DFT results

triclinic rhodium diarsenide in P-1
functional: r²SCAN+D4
formation energy per atom: -0.2 eV atom⁻¹

Bi16Te3 in R-3m
functional: Meep, on r²SCAN+rVV10
WGP ER (λ = 248 nm): 10.7 dB
wire-grid transmittance T at λ = 248 nm: 36 %

wolframite-type ScNbO4 in P2/c
functional: r²SCAN+rVV10
crystallographic density D_x: 4.84 g/cm3
energy relative to the most stable decomposition products: -54 meV atom⁻¹
atomization energy per atom: 7.12 eV atom⁻¹

tetragonal calcium lanthanum sulfide in I-42d, (213) surface plane
functional: r²SCAN+rVV10
surface energy γ: 0.9 J/m²

orthorhombic K2BaCdP2 in Pmc2_1, (010) surface plane
functional: r²SCAN+rVV10
surface energy γ: 0.3 J/m²

rhombohedral Sc2GeSe in R-3m
functional: r²SCAN+rVV10
magnetic moment: 0.0 μ_B/atom

orthorhombic YbMgGe in Pnma, (210) surface plane
functional: DFT (r2SCAN)
E_vac − E_F: 3.8 eV

rhombohedral GeSi7 in R-3m
functional: DFT (r2SCAN)
cell volume per atom: 20 A^3/atom

Mg4Mo2O9 in C2/c
functional: hybrid DFT (HSE06)
ε_∞: 4.04
wavenumber of the lowest optical phonon at the Γ point: 84 cm⁻¹
highest phonon frequency at Γ with the non-analytical term correction: 863 cm⁻¹

monoclinic SrMn5Br12 in C2/m
functional: r²SCAN+U+rVV10
calculated E_gap: 3.6 eV

orthorhombic Mg4Te3S in Pmm2
functional: a fit to the RPA's screening (on r²SCAN's bands)
inverse screening length: 1.11 Å⁻¹

rhombohedral LiSc3Rh4 in R-3m, (11-20) surface plane
functional: DFT (r2SCAN)
surface energy γ: 1.8 J/m²

tetragonal La2GeS in I4_1/amd, (100) surface plane
functional: DFT (r2SCAN)
surface energy γ: 0.7 J/m²

Nb4V2Si5 in Ibam
functional: isotropic Eliashberg theory in PBEsol
superconducting critical temperature T_c from the isotropic Eliashberg equations: 2.9 K

tetragonal MnNiAl2 in P4/mmm
functional: DFT (r2SCAN)
bulk modulus B: 112 GPa

orthorhombic TiVB2 in Amm2
functional: r²SCAN, harmonic
maximum phonon wavenumber at the r2SCAN level: 793 cm⁻¹
lowest r2SCAN phonon frequency at zone-boundary points q = G/2 (negative if imaginary): 196 cm⁻¹
upper-to-lower edge frequency ratio of the lowest phonon band gap (r2SCAN, 1 if no gap): 1.35
harmonic ρc_v(298 K) from r2SCAN: 2.882 MJ/(m³·K)